* InAl3P4 in R3m, neutral Al vacancy (site 1 of 3), 32-atom cell, from the pure elements: r²SCAN E_form 5.13 eV
* Cd4HgS3Te2 in Cm, neutral Hg on the Te site (next to 3 Cd and 1 Hg), 30-atom host supercell, chemical potentials taken from the elemental phases: HSE E_form 2.20 eV
* Ba3FeTa2O9 in P-3m1, neutral missing O atom (next to 2 Ta), 30-atom host supercell, chemical potentials taken from the elemental phases: r2SCAN+rVV10 (remark: doubtful: it includes the strain energy of another functional's geometry) E_form 6.69 eV
* SnSi10C in Pm, neutral missing C atom, 48-atom host supercell, chemical potentials taken from the elemental phases: SCAN+rVV10 (remark: doubtful: it includes the strain energy of another functional's geometry) E_form -1.00 eV
* YHfPt6 in P4/mmm, neutral missing Y atom, 32-atom host supercell, chemical potentials taken from the elemental phases: r2SCAN+SOC (remark: doubtful: it includes the strain energy of another functional's geometry) E_form 5.62 eV
* MgAg6Al in P4/mmm, neutral Mg on the Al site, 32-atom host supercell, chemical potentials taken from the elemental phases: PET-OMat-S (machine-learned potential) E_form -0.39 eV
* Ge4SSe3 in P21/m, neutral S on the Se site (site 2 of 3), 32-atom host supercell, chemical potentials taken from the elemental phases: r2SCAN+rVV10 E_form -0.23 eV
* BaMgAl2Si in Imm2, neutral Ba vacancy, 25-atom cell, from the pure elements: DFT-LDA (remark: doubtful: it includes the strain energy of another functional's geometry) E_form 3.38 eV